Relaxed structures from a DFT study of HNMe2 adsorbed on bare β-Si3N4(10-10)

They can include metastable forms and reference structures, such as a clean host or a free molecule. Learned potentials proposed many of the starting structures, and made any amorphous part.

A slab (C2H19N49Si36), relaxed in r2SCAN+rVV10 with the first 48 atoms held:
106
Lattice="11.5584 0 0 -1.5723 11.451 0 0 0 27" pbc="T T F"
H 10.957 0.417 5
H 8.768 2.325 5
H 6.58 4.234 5
H 4.391 6.143 5
H 2.203 8.051 5
H 0.014 9.96 5
H 4.838 0.961 6.159
H 2.649 2.869 6.159
H 0.461 4.778 6.159
H 9.831 6.686 6.159
H 7.642 8.595 6.159
H 5.454 10.504 6.159
Si 10.872 0.317 6.477
Si 8.683 2.225 6.477
Si 6.495 4.134 6.477
Si 4.306 6.042 6.477
Si 2.118 7.951 6.477
Si -0.071 9.859 6.477
N 5.232 0.477 6.955
N 9.247 0.663 6.975
N 3.044 2.386 6.955
N 7.058 2.571 6.975
N 0.855 4.294 6.955
N 4.87 4.48 6.975
N 10.225 6.203 6.955
N 2.681 6.388 6.975
N 8.037 8.111 6.955
N 0.493 8.297 6.975
N 5.848 10.02 6.955
N 9.863 10.205 6.975
N 0.355 1.511 7.179
N 9.725 3.42 7.179
N 7.536 5.328 7.179
N 5.348 7.237 7.179
N 3.159 9.145 7.179
N 0.971 11.054 7.179
Si 1.998 1.187 7.629
Si -0.191 3.095 7.629
Si 9.18 5.003 7.629
Si 6.991 6.912 7.629
Si 4.803 8.82 7.629
Si 2.614 10.729 7.629
Si 6.138 1.516 7.997
Si 3.95 3.425 7.997
Si 1.761 5.333 7.997
Si -0.427 7.242 7.997
Si 8.943 9.15 7.997
Si 6.754 11.059 7.997
N 7.25 0.605 8.905
N 5.082 2.507 8.902
N 2.875 4.423 8.906
N 0.714 6.334 8.905
N 10.062 8.248 8.907
N 7.888 10.146 8.904
N 9.362 5.186 9.342
N 2.152 1.337 9.363
N 4.955 8.969 9.363
N -0.216 3.043 9.467
N 6.962 6.858 9.468
N 2.592 10.683 9.473
Si 3.394 0.637 10.402
Si 1.276 2.474 10.398
Si 10.54 4.438 10.397
Si 8.458 6.253 10.398
Si 6.196 8.26 10.4
Si 4.089 10.11 10.399
Si 7.401 0.765 10.65
Si 5.226 2.667 10.645
Si 3.035 4.549 10.65
Si 7.996 10.305 10.649
Si 0.813 6.473 10.65
Si 10.201 8.362 10.652
Si 10.263 1.842 10.795
Si 5.917 5.634 10.789
Si 1.516 9.454 10.825
N 9.164 0.571 10.868
N 4.793 4.384 10.863
N 0.407 8.196 10.877
N 6.92 2.408 11.034
N 2.533 6.212 11.013
N 9.714 10.03 11.013
N 0.24 1.344 11.347
N 9.577 3.278 11.338
N 7.432 5.145 11.336
Si 3.601 7.418 11.273
Si -0.783 11.241 11.274
N 4.264 1.578 11.38
N 2.084 3.46 11.385
N -0.129 5.37 11.377
N 5.215 7.083 11.351
N 9.254 7.265 11.38
N 3.055 8.976 11.357
N 7.063 9.198 11.382
N 0.836 10.914 11.36
N 4.896 11.101 11.381
Si 7.942 3.569 11.653
N 7.886 3.472 13.527
H 5.948 2.62 13.637
H 9.719 4.529 13.685
H 8.322 2.583 13.775
H 6.015 4.396 13.784
H 8.267 5.524 13.841
C 6.496 3.46 14.065
C 8.718 4.571 14.114
H 6.529 3.381 15.151
H 8.751 4.456 15.196

A slab (C2H19N49Si36), relaxed in r2SCAN+rVV10 with the first 48 atoms held:
106
Lattice="11.5584 0 0 -1.5723 11.451 0 0 0 27" pbc="T T F"
H 10.957 0.417 5
H 8.768 2.325 5
H 6.58 4.234 5
H 4.391 6.143 5
H 2.203 8.051 5
H 0.014 9.96 5
H 4.838 0.961 6.159
H 2.649 2.869 6.159
H 0.461 4.778 6.159
H 9.831 6.686 6.159
H 7.642 8.595 6.159
H 5.454 10.504 6.159
Si 10.872 0.317 6.477
Si 8.683 2.225 6.477
Si 6.495 4.134 6.477
Si 4.306 6.042 6.477
Si 2.118 7.951 6.477
Si -0.071 9.859 6.477
N 5.232 0.477 6.955
N 9.247 0.663 6.975
N 3.044 2.386 6.955
N 7.058 2.571 6.975
N 0.855 4.294 6.955
N 4.87 4.48 6.975
N 10.225 6.203 6.955
N 2.681 6.388 6.975
N 8.037 8.111 6.955
N 0.493 8.297 6.975
N 5.848 10.02 6.955
N 9.863 10.205 6.975
N 0.355 1.511 7.179
N 9.725 3.42 7.179
N 7.536 5.328 7.179
N 5.348 7.237 7.179
N 3.159 9.145 7.179
N 0.971 11.054 7.179
Si 1.998 1.187 7.629
Si -0.191 3.095 7.629
Si 9.18 5.003 7.629
Si 6.991 6.912 7.629
Si 4.803 8.82 7.629
Si 2.614 10.729 7.629
Si 6.138 1.516 7.997
Si 3.95 3.425 7.997
Si 1.761 5.333 7.997
Si -0.427 7.242 7.997
Si 8.943 9.15 7.997
Si 6.754 11.059 7.997
N 7.247 0.601 8.9
N 5.079 2.505 8.898
N 2.875 4.423 8.904
N 0.716 6.337 8.902
N 10.064 8.25 8.904
N 7.887 10.145 8.902
N 9.36 5.184 9.345
N 2.151 1.339 9.365
N 4.958 8.971 9.365
N -0.223 3.04 9.474
N 6.963 6.855 9.474
N 2.596 10.687 9.475
Si 3.398 0.643 10.404
Si 1.278 2.478 10.403
Si 10.537 4.443 10.408
Si 8.463 6.253 10.406
Si 6.201 8.263 10.404
Si 4.096 10.116 10.403
Si 7.408 0.771 10.639
Si 5.23 2.672 10.636
Si 3.04 4.555 10.647
Si 0.819 6.479 10.646
Si 10.207 8.368 10.649
Si 8.001 10.311 10.644
Si 10.268 1.854 10.793
Si 5.927 5.64 10.793
Si 1.523 9.461 10.825
N 9.17 0.579 10.855
N 4.8 4.39 10.855
N 0.413 8.203 10.871
N 6.925 2.414 11.009
N 2.54 6.22 11.006
N 9.72 10.038 11.006
Si 3.607 7.425 11.272
Si -0.778 11.249 11.272
N 0.242 1.351 11.355
N 4.272 1.584 11.379
N 9.578 3.284 11.36
N 2.093 3.465 11.384
N 7.439 5.149 11.357
N -0.119 5.376 11.373
N 5.221 7.088 11.357
N 9.258 7.274 11.376
N 3.061 8.984 11.361
N 7.066 9.209 11.381
N 0.841 10.92 11.363
N 4.905 11.11 11.382
Si 7.939 3.565 11.661
N 7.773 3.375 13.531
H 7.588 1.273 13.552
H 5.717 2.899 13.551
H 9.262 1.882 13.7
H 6.086 4.642 13.695
H 8.389 4.084 13.934
C 8.229 2.033 14.001
C 6.381 3.64 13.999
H 8.147 1.988 15.086
H 6.346 3.556 15.085
